crystal & space group & functional & shear modulus [GPa] & modulus of elasticity [GPa] & experiment \\
\hline
Zr$_{3}$Ti$_{6}$SbO$_{20}$ & P2, #3 & r²SCAN & 81 & 212 & - \\
Sn$_{2}$GeO$_{6}$ & P321, #150 & r²SCAN & 108 & 277 & - \\
Mg$_{2}$Cu$_{3}$Si & P4$_{1}$32, #213 & r²SCAN & 69 & 172 & - \\
La$_{4}$Y$_{2}$O$_{9}$ & P2$_{1}$/c, #14 & r²SCAN & 52 & 138 & - \\
TiAlGe & Cmcm, #63 & r²SCAN & 84 & 203 & - \\
HfSnN$_{2}$ & R3m, #160 & r2SCAN+rVV10 & 37 & 94 & - \\
Zr2CSb2 & P-3m1 & r²SCAN & 28 & 69 & - \\
TiTaTe$_{4}$ & P2/m, #10 & r2SCAN+rVV10 & 23 & 56 & - \\
AgTaWS4 & Cmcm & r2SCAN+rVV10 & 34 & 90 & - \\
Ba2Sc2O5 & P4/mmm & GGA-PBEsol & 48 & 127 & - \\
Y$_{2}$Zr$_{5}$O$_{13}$ & P1, #1 & r²SCAN & 96 & 250 & - \\
Nd$_{2}$Ti$_{2}$O$_{7}$ & Fd$\bar{3}$m, #227 & r²SCAN & 103 & 264 & - \\
Ti$_{2}$CoSi$_{2}$ & C2/m, #12 & r²SCAN & 100 & 249 & - \\
Al4GeO8 & F-43m & r²SCAN & 103 & 257 & - \\
PdSeO$_{3}$ & P2$_{1}$/m, #11 & r2SCAN+rVV10 & 14 & 36 & - \\
Mn$_{2}$AgAl & P4/mmm, #123 & r²SCAN & 60 & 148 & - \\
SiC & Pnma, #62 & r²SCAN & 190 & 444 & SiC (6H, P63mc): Young's modulus = 470 GPa (single crystal, 298 K, indentation on basal plane; platelets with minor 4H, indentation elastic recovery); SiC (hexagonal (α)): shear modulus = 192 GPa (ceramic, 293 K, high purity, hot-pressed powder) \\
wurtzite-stannite Cu$_{2}$CdSiSe$_{4}$ & - & r²SCAN & 26 & 68 & - \\
Pd$_{2}$PtAl$_{6}$ & Immm, #71 & r²SCAN & 40 & 108 & - \\
CoNi$_{3}$H$_{4}$ & Pm$\bar{3}$m, #221 & r²SCAN & 71 & 189 & - \\
KAu$_{3}$S$_{2}$ & P$\bar{3}$m1, #164 & r²SCAN & 4 & 11 & - \\
TaCoPb$_{2}$O$_{6}$ & Fm-3m & r²SCAN & 104 & 265 & - \\
RaHfN$_{2}$ & I$\bar{4}$2d, #122 & r²SCAN & 32 & 85 & - \\
LaPdGe & I41md & r²SCAN & 28 & 77 & - \\